Computed values

Calculations on Pb substituting for Al in ScInAlN3 in P2/m (1 in 4) with r2SCAN+rVV10+SOC (remark: doubtful: it includes the strain energy of another functional's geometry) yield a substitutional energy of 5.2 eV.
With r²SCAN, we obtain for orthorhombic Ti4NiCu3 in No. 25 an E_f of -0.2 eV/atom.
With r²SCAN, we obtain for a (100)-cut slab of Cs2MoOF5 (~10 Å thick ({110} of the parent cubic lattice), outermost F replaced by Br) a total magnetic moment per atom of 0.1 μB/atom.
Calculations on the (010) facet of monoclinic ScIn4N5 in No. 8 (3.5 Å thick film) with GGA-PBEsol yield an ionization potential (IP) of 4.8 eV.
With r²SCAN, we obtain for a neutral Ga-on-As antisite (site 1 of 4) in In7GaAs8 in Cmm2 (32-atom cell) a mean outward displacement of first-shell atoms from the defect site of -0.037 Å and a maximum displacement of a host atom from its unrelaxed position of 0.062 Å.
Calculations on bismuth replacing antimony (site 3 of 3) in tetragonal Sr2Pd3CuSb4 in No. 115 (site fraction 1/16) with r²SCAN yield an average DOS within approximately ±0.4 eV of the Fermi level of 0.380 states/eV per atom.
Calculations on monoclinic Ag2TeS3 in No. 9 with HSE yield a computed maximum gap around the Fermi energy of 2.458 eV and a computed energy of the lowest unoccupied state relative to the highest occupied state of 2.458 eV.
Calculations on Cd3ZnS3Te in P1 with SevenNet-l3i5 (machine-learned potential) yield a volume of 27 Å³/atom.
Calculations on K2NaFeF6 in Fm-3m with HSE yield a computed maximum gap around the Fermi energy of 5.266 eV, a computed energy of the lowest unoccupied state relative to the highest occupied state of 5.266 eV and a maximum site-projected spin moment of 4.107 Bohr magnetons.
With r²SCAN, we obtain for the (001) facet of tetragonal ScSnTe in No. 129 (8.8 Å thick film) an average distance from each atom to its closest neighbor of 3.010 Å, a geometric slab thickness excluding atomic radii of 7.076 Å and a smallest interatomic separation of 2.893 Å.
Calculations on the (110) facet of orthorhombic Ag2HgGeS2Te2 in No. 42 (12.0 Å thick film) with GGA-PBEsol yield an ionization potential (IP) of 5.4 eV.
Calculations on magnesium replacing lanthanum in rhombohedral LaCuO3 (site fraction 1/8) with HSE yield an average DOS within approximately ±0.4 eV of the Fermi level of 0.163 states/eV per atom.